r2SCAN shifted to the HSE06 gap with spin–orbit coupling gives C₁₀H₁₂I₄N₂Pb in P2₁/c a computed onset above band gap of 0.00 eV, an onset of direct absorption at 10 per μm of 2.75 eV, a direct absorption at 589 nm of 1.5 per μm and an efficiency of an ideal solar cell 0.5 μm thick by direct absorption of 24.2 %.